When Bi₂Pd (Fm-3m, No. 225) is calculated with revTPSS, the near-Fermi-level density of states (DOS, window half-width ≈ 0.2 eV) is 0.336 states/eV per atom and the average Fermi velocity is 8.581 10⁵ m/s. We ran HSE on Ti₄PtZn (P4/mmm, No. 123) and found that its near-Fermi-level density of states (DOS, window half-width ≈ 0.2 eV) is 0.456 states/eV per atom. When CuNiGaAl (P4mm) (on the lattice of PdNiGaAl) is calculated with SCAN, the near-Fermi-level density of states (DOS, window half-width ≈ 0.2 eV) is 0.232 states/eV per atom and the average Fermi velocity is 8.870 10⁵ m/s. We ran optB88-vdW on ZrSi2-type HfGe₂ (ε_biax = -3% in the (010) plane) and found that its near-Fermi-level density of states (DOS, window half-width ≈ 0.2 eV) is 0.290 states/eV per atom, its energy difference ΔE with respect to the unstrained lattice is 23.43 meV/atom and its average in-plane stress (tensile positive) is -7.103 GPa. When Sr₂Ag (I4/mmm, No. 139) is calculated with GGA-PBEsol (remark: doubtful), the near-Fermi-level density of states (DOS, window half-width ≈ 0.2 eV) is 0.937 states/eV per atom. We ran LDA on Mg₂PtAg (P4/mmm, No. 123) (remark: doubtful) and found that its near-Fermi-level density of states (DOS, window half-width ≈ 0.2 eV) is 0.314 states/eV per atom. When W₂Nb₂CN₃ (Amm2, No. 38) (at the lattice parameters of Ta₂Nb₂CN₃) is calculated with optB88-vdW, the near-Fermi-level density of states (DOS, window half-width ≈ 0.2 eV) is 0.287 states/eV per atom. When ZnGeAs₂ (R3m, No. 160) is calculated with r2SCAN+rVV10, the near-Fermi-level density of states (DOS, window half-width ≈ 0.2 eV) is 0.131 states/eV per atom.